Computed values

Cu2HgSnTe4 (copper mercury tin telluride) in I-42m, indium dopant on a copper site, 1 in 8 by r²SCAN+rVV10 -> calculated occupied-unoccupied gap 0.000 eV
Ni3Ti-type TiPt3, cobalt dopant on a platinum site (site 2 of 2), 1 in 24 by DFT (r2SCAN) -> density of states within about 0.4 eV of the Fermi energy 0.488 states/eV per atom, electron spin polarization in an energy window around EF -15.01 %, total spin magnetic moment of the cell 1.326 μ_B, maximum site-projected spin moment 1.858 μ_B
BaCuBiAs (barium copper bismuth arsenide) in P4/nmm by DFT-PBEsol -> density of states within about 0.2 eV of the Fermi energy 0.536 states/eV per atom
intermetallic PtNiCu2Al6 in P3m1 by vdW-DF2 -> density of states within about 0.4 eV of the Fermi energy 0.197 states/eV per atom
In2Al5P2As5 in R3m, silicon dopant on an arsenic site (site 1 of 5), 1 in 20 by DFT (r2SCAN) -> a 4.052 Å, length of lattice vector c 69.98 Å, mean dopant-site bond length (CN = 4) 2.439 Å, lattice volume change on a per-atom basis 0.011 %
Ba2TaAs3 (barium tantalum arsenide), (100) slab, about 13 Å thick (on the ordered crystal's own axes), with Bi for the outermost As by optPBE-vdW -> workfunction 2.9 eV
montroydite (HgO) in Pnma by DFT (LDA) -> calculated largest gap near EF 1.093 eV, calculated occupied-unoccupied gap 1.093 eV; vs lab value: band gap = 2.19 eV (photoconductivity)
NbO in Pm-3m, Cu substituting for Nb, 1 in 12 by DFT (LDA) -> density of states within about 0.4 eV of the Fermi energy 0.435 states/eV per atom
BeZn2SeTe2 in P3m1, (11-20)-oriented surface, 8.2 Å film by BEEF-vdW -> valence band maximum below the vacuum level 5.7 eV
intermetallic Pt5In in C2/m by hybrid DFT (HSE06) (remark: doubtful: it includes the strain energy of another functional's geometry) -> heat of formation -0.3 eV/atom
ordered Mg0.25Cd0.75Se0.5Te0.5 in P3m1, sulfur dopant on a selenium site (site 1 of 4), 1 in 12 by MACE-MPA-0+D3(BJ) (machine-learned potential) -> substitution energy -0.1 eV
InGa5Sb6 (indium gallium antimonide) in P2, tin dopant on an antimony site (next to 3 Ga and 1 In), 1 in 12 by DFT (r2SCAN) (remark: doubtful) -> substitution energy 0.7 eV
Mg2AgGaS4 (magnesium silver gallium sulfide) in Fmm2 by MN12-SX -> optical transition energy (median) 7.726 eV
intermetallic MoNiCu in P-6m2 by DFT (r2SCAN) -> a 4.119 Å, length of lattice vector c 2.515 Å, theoretical density 9.807 g/cm^3, mean nearest-neighbor separation 2.424 Å, shortest interatomic contact 2.378 Å
wolframite-type NiMoO4 by DFT-PBEsol (remark: not the ground state) -> magnetic moment 0.3 μ_B/atom
Ta3Nb5N6 in Amm2 by DFT-PBEsol -> density of states within about 0.4 eV of the Fermi energy 0.368 states/eV per atom, G_VRH 153.0 GPa, Young's modulus (Voigt–Reuss–Hill average) 394.6 GPa, highest zone-center phonon frequency of the computed cell 625.4 cm-1, mixing energy relative to Nb4N3 and Ta4N3 in the I4/mmm structure -2.731 meV/atom, Poisson's ratio (Hill) 0.290
Hf2ZrS4Te2 in C2/m, sheet, 1 layer by SevenNet-0 (machine-learned potential) (remark: doubtful: it includes the strain energy of another functional's geometry) -> heat of formation -1.3 eV/atom
intermetallic Mg4LaCu in P-62m, neutral lanthanum vacancy defect, 54-atom cell, from the pure elements by hybrid DFT (HSE06) (remark: doubtful: it includes the strain energy of another functional's geometry) -> defect formation enthalpy ΔHf 2.9 eV
KLiMnCl6 in P312, (11-20) surface, 6.2 Å film by DFT (r2SCAN) -> surface energy per unit area 0.3 J/m^2
TiAl2Cl8 (titanium aluminum chloride) in C2/c, neutral titanium vacancy defect, 44-atom cell by DD-PBE0 (remark: doubtful) -> calculated largest gap near EF 2.080 eV
Pd3PtP2Te6 in P-3m1 by optB88-vdW (remark: doubtful: it includes the strain energy of another functional's geometry) -> mixing energy relative to Pd2PTe3 and Pt2PTe3 in the P-3m1 structure 7.688 meV/atom
intermetallic TiV4Mo3 in P4/mmm by rMS-RPBEl -> density of states within about 0.4 eV of the Fermi energy 1.241 states/eV per atom
ScAsS in P4/nmm, (100)-oriented surface, 5.5 Å film by r²SCAN+D3(BJ)-ATM -> surface energy per unit area 1.4 J/m^2
intermetallic CaYAuAg in F-43m, (110)-oriented surface, 5.0 Å film by DFT (r2SCAN) -> surface energy per unit area 0.8 J/m^2
Hf2InN in R3m, (11-20) surface, 9.6 Å film by DFT-PBEsol -> workfunction 3.5 eV
intermetallic Mg2Sc2Pd in I4/mmm, neutral magnesium-on-palladium antisite, 25-atom cell by rMS-RPBEl (remark: doubtful: the average over energy may be far from the value at the Fermi level itself, and can even change the other way) -> density of states within about 0.4 eV of the Fermi energy 0.738 states/eV per atom
PbSnS2 (lead tin sulfide), (10-10) slab, about 8 Å thick ({211} on the underlying cubic axes) by N12-SX -> calculated min. direct gap 0.874 eV
CoCuInBi in Pmc21, (110) surface, 12.9 Å film by DFT (r2SCAN) -> density of states within about 0.2 eV of the Fermi energy 0.706 states/eV per atom
BaZrO3 (barium zirconium oxide) in Imma, tantalum dopant on a zirconium site, 1 in 8 by DFT-PBEsol -> mean dopant-site bond length (CN = 6) 2.014 Å, lattice volume change on a per-atom basis -0.705 %
Ba3As (barium arsenide) in R-3m by PET-OMat-S (machine-learned potential) (remark: without LO-TO splitting) -> maximum zone-center phonon frequency (no LO-TO splitting) 126 cm-1
KNa2VO4 in I-42m, Cs substituting for Na, 1 in 8 by DFT (r2SCAN) -> substitution energy 0.8 eV
Y2CoAl4Ge2 (yttrium cobalt aluminum germanide) in I4/mmm, (001)-oriented surface, 9.7 Å film by vdW-DF-C09 -> workfunction 2.4 eV